compound; system; functional; remark; log10(rate/s⁻¹) of the lowest-barrier onward hop of the spare oxide ion, q = -2, T = 100 °C; log10(rate/s⁻¹) of the lowest-barrier onward hop of the spare oxide ion, q = -2, T = 250 °C; log10(rate/s⁻¹) of the lowest-barrier onward hop of the spare oxide ion, q = -2, T = 400 °C
O_i in a-Ga-Zn-O (Ga:Zn = 5:1); averaged across sites; HISS + transition-state theory with r2SCAN prefactors; "a learned potential made the glass; not checked against measurements; a lower hop is often missed"; -2.5; 2.1; 4.6